{"compound": "monoclinic Ca₂Si₃O₈", "space_group": "C2/m, No. 12", "system": "biaxially strained by +1% in the (001) plane, cell otherwise fixed", "method": "HSE06", "photon energy at which the absorption coefficient reaches 10 μm⁻¹ [eV]": 7.923, "reflectance at 589 nm [%]": 6.665, "optical constant n at 589 nm": 1.696, "extinction coefficient at 589 nm": 0.000, "optical constant n at 193 nm": 1.882, "extinction coefficient at 193 nm": 0.003}
{"compound": "orthorhombic ZrScNO₂", "space_group": "Imma, No. 74", "method": "r2SCAN", "photon energy at which the absorption coefficient reaches 10 μm⁻¹ [eV]": 2.638, "reflectance at 589 nm [%]": 23.44, "optical constant n at 589 nm": 2.870, "extinction coefficient at 589 nm": 0.135, "optical constant n at 193 nm": 2.112, "extinction coefficient at 193 nm": 1.220}
{"compound": "tetragonal MgTe", "space_group": "P4₂/mnm, No. 136", "system": "under uniaxial strain of +1% in the [100] direction", "method": "r2SCAN", "photon energy at which the absorption coefficient reaches 10 μm⁻¹ [eV]": 3.887, "reflectance at 589 nm [%]": 16.85, "optical constant n at 589 nm": 2.393, "extinction coefficient at 589 nm": 0.000, "optical constant n at 193 nm": 1.788, "extinction coefficient at 193 nm": 2.231}
{"compound": "monoclinic SbAlO₃", "space_group": "Cm, No. 8", "system": "same cell size and shape as SbGaO₃", "method": "PBEsol", "photon energy at which the absorption coefficient reaches 10 μm⁻¹ [eV]": 3.563, "reflectance at 589 nm [%]": 16.72, "optical constant n at 589 nm": 2.384, "extinction coefficient at 589 nm": 0.000, "optical constant n at 193 nm": 1.908, "extinction coefficient at 193 nm": 1.763}